Simulation summary

At the HSE06 level, an O vacancy with added N near the interface of amorphous Al2O3 on amorphous InGaZnO4 (0.6 Å into the amorphous Al2O3 from interface 1) (remark: one site in one model; a metastable level; the passivant doesn't stay bonded at the defect; includes a wider rearrangement of the stack; an unsure charge correction; its depth differs with its charge; this method missed its lab check) shows a thermodynamic transition level ε(+5/+4) relative to the valence band maximum of amorphous InGaZnO₄ of 1.96 eV.
At the HISS level, W_Ga near the a-HfO₂/a-InGaZnO₄ interface (2.8 Å into the amorphous InGaZnO4 from interface 1) (remark: one site in one model; a metastable level in HSE06; the glass itself may hold the carrier; a lower state of another sort isn't counted) shows a thermodynamic transition level ε(+3/+2) relative to the valence band maximum of amorphous InGaZnO₄ of 3.47 eV.
At the TASK level, N_O near the a-SiO₂/a-InGaZnO₄ interface (3.0 Å into the amorphous InGaZnO4 from interface 1) (remark: one site in one model; a metastable level in HSE06; includes a wider rearrangement of the stack; an unsure charge correction; its depth differs with its charge; the same calculation in HSE06 missed its lab check) shows a thermodynamic transition level ε(+3/+2) relative to the valence band maximum of amorphous InGaZnO₄ of 1.43 eV.